Calculated properties

Formula & Symmetry & measured & Functional & Result \\
\hline
Pd$_{4}$Ag$_{3}$Zn & P4/mmm & - & r²SCAN & crystallographic density D$_{x}$ 10.88 g/cm^3; decomposition energy (negative if stable) 10 meV per atom; cohesive energy of the solid 3.52 eV/atom; electronic density of states at the Fermi level N(E$_{F}$) 0.31 per eV per atom \\
Rb2W3O9(SeO3) & P63 & - & r²SCAN & crystallographic density D$_{x}$ 5.92 g/cm^3; decomposition energy (negative if stable) -27 meV per atom; cohesive energy of the solid 5.58 eV/atom \\
Na$_{4}$Au$_{2}$O & I4/mmm & - & r²SCAN & crystallographic density D$_{x}$ 6.90 g/cm^3; decomposition energy (negative if stable) 105 meV per atom; cohesive energy of the solid 2.68 eV/atom; electronic density of states at the Fermi level N(E$_{F}$) 0.12 per eV per atom \\
HfS$_{2}$ & P6$_{3}$/mmc & HfS2 (P-3m1): density = 6.03 g/cm³ & optB86b-vdW & crystallographic density D$_{x}$ 6.08 g/cm^3; decomposition energy (negative if stable) 216 meV per atom \\
GaSi$_{2}$PO$_{2}$N$_{4}$ & I$\bar{4}$2d & - & r²SCAN & crystallographic density D$_{x}$ 3.68 g/cm^3; decomposition energy (negative if stable) 84 meV per atom; cohesive energy of the solid 5.42 eV/atom \\
Li$_{2}$SmScFe$_{2}$H$_{12}$ & I$\bar{4}$2d & - & r²SCAN & crystallographic density D$_{x}$ 3.96 g/cm^3; decomposition energy (negative if stable) -87 meV per atom \\
YInSiO$_{4}$ & Pnma & - & r²SCAN & crystallographic density D$_{x}$ 4.79 g/cm^3; decomposition energy (negative if stable) 146 meV per atom; cohesive energy of the solid 6.05 eV/atom \\
YIrN$_{2}$ & R$\bar{3}$m & - & r²SCAN & crystallographic density D$_{x}$ 11.09 g/cm^3; decomposition energy (negative if stable) 190 meV per atom; cohesive energy of the solid 6.00 eV/atom \\
Ge$_{5}$Se$_{6}$ & C2/m & - & r²SCAN & crystallographic density D$_{x}$ 5.54 g/cm^3; decomposition energy (negative if stable) 111 meV per atom; cohesive energy of the solid 3.29 eV/atom; electronic density of states at the Fermi level N(E$_{F}$) 0.38 per eV per atom \\
Ba2Sb3As & Pm & - & r2SCAN+rVV10 & crystallographic density D$_{x}$ 5.86 g/cm^3; decomposition energy (negative if stable) 36 meV per atom; cohesive energy of the solid 3.53 eV/atom; electronic density of states at the Fermi level N(E$_{F}$) 0.15 per eV per atom \\
Rb$_{4}$Sr$_{3}$Bi(CO$_{3}$)$_{4}$SF$_{3}$ & Pmm2 & - & rev-vdW-DF2 & crystallographic density D$_{x}$ 3.91 g/cm^3; decomposition energy (negative if stable) 26 meV per atom \\
V3C8O6 & P-31m & - & r²SCAN & crystallographic density D$_{x}$ 3.26 g/cm^3; decomposition energy (negative if stable) 105 meV per atom; cohesive energy of the solid 6.70 eV/atom; electronic density of states at the Fermi level N(E$_{F}$) 0.23 per eV per atom \\
Li$_{11}$MgSi$_{4}$ & P$\bar{4}$3m & - & r²SCAN & crystallographic density D$_{x}$ 1.47 g/cm^3; decomposition energy (negative if stable) 42 meV per atom; cohesive energy of the solid 2.60 eV/atom; electronic density of states at the Fermi level N(E$_{F}$) 0.30 per eV per atom \\
Y$_{4}$ZrRuRhN & C2 & - & GGA-PBEsol & crystallographic density D$_{x}$ 6.67 g/cm^3; decomposition energy (negative if stable) 79 meV per atom; electronic density of states at the Fermi level N(E$_{F}$) 0.77 per eV per atom \\
LiSr$_{4}$CeZn$_{4}$P$_{7}$ & R3m & - & r²SCAN & crystallographic density D$_{x}$ 4.29 g/cm^3; cohesive energy of the solid 3.52 eV/atom \\
ScVC2 & Pnma & - & r²SCAN & crystallographic density D$_{x}$ 4.57 g/cm^3; decomposition energy (negative if stable) 94 meV per atom; cohesive energy of the solid 6.54 eV/atom; electronic density of states at the Fermi level N(E$_{F}$) 0.30 per eV per atom \\